Computed values

AgBiF4 (space group P4/mmm), O incorporated on the F sublattice
functional: r2SCAN with HSE06 band edges
remark: further charges may be stable
number of singly occupied orbitals in the 0 charge state: 1
number of singly occupied orbitals in the -1 charge state: 0.00

CeNiGa6 (space group P4/mmm), (001) surface, ending in half a plane of Ce over Ga
functional: r²SCAN
local moment on the cerium atoms nearest the surface: 0.97 Bohr magnetons

Ge3NdNi (space group Cmmm), (131) facet, NiGe3-terminated, with 2 Nd beneath
functional: r²SCAN
directionally averaged tensile surface stress: -0.1 N/m

perovskite BiInO3 (space group Pna21), vanadium incorporated on the In sublattice
functional: r2SCAN with HSE06 band edges
E_ZPL (electron capture, initial charge +2): 2.21 eV
lattice relaxation energy for electron capture by the +2 charge state: 0.87 eV
mean phonon energy E_ph for capture of an electron by the +2 charge state: 68 meV
Huang–Rhys factor (lower bound) for electron capture in the +2 charge state: 12.7
classical barrier for nonradiative electron capture in the +2 charge state: 0.52 eV
luminescence peak if a centre of charge +2 captures an electron radiatively: 1.35 eV

Ta4Zn3 (space group P6/mmm), (10-10) facet, terminated by a half-occupied layer of Ta, with 2 Zn beneath
functional: r²SCAN
work function Φ: 4.45 eV

La2FeCoSi2 (space group P-4m2), (001) surface, ending in La over Si
functional: r²SCAN
work function Φ: 2.14 eV

double perovskite Ba2MgMoO6, Ba vacancy
functional: HSE
remark: further charges may be stable
(2+/2-) CTL above the VBM: 1.09 eV
(2+/2-) CTL below the CBM: 2.36 eV

AgMo6Se6 (space group C2/m)
functional: r2SCAN+rVV10
layer-to-layer distance in the crystal: 7.15 angstrom
nearest atom-pair distance across the interlayer gap: 3.53 angstrom

CsF2H4N (space group Pnma), S incorporated on the F sublattice, Wyckoff site 4c, atomic coordinates 0.26, 0.25, 0.5
functional: r2SCAN with HSE06 band edges
remark: further charges may be stable
number of singly occupied orbitals in the +3 charge state: 0.00
number of singly occupied orbitals in the +1 charge state: 0.00
number of singly occupied orbitals in the 0 charge state: 1
number of singly occupied orbitals in the -1 charge state: 0.00

Ba3Hf2O7 (space group I4/mmm), Nb incorporated on the Hf sublattice
functional: r2SCAN with HSE06 band edges
remark: further charges may be stable
photoluminescence linewidth at 300 K for recombination of a valence-band hole with the defect in charge state 0: 0.66 eV

AsSbSr (space group P21/m), (001) facet, terminated by a half-occupied layer of Sr, with As beneath and, on the other side, terminated by a half-occupied layer of Sr, with Sb beneath
functional: r2SCAN+rVV10
average surface formation energy: 0.95 J/m2
mean direction-averaged surface stress (tensile positive): 0.2 N/m

perovskite BaS3Zr (space group Pnma)
functional: r2SCAN+rVV10
energy above the ground-state hull: 0.0 meV atom⁻¹
cohesive energy: 5.65 eV atom⁻¹
theoretical density: 4.34 g/cm^3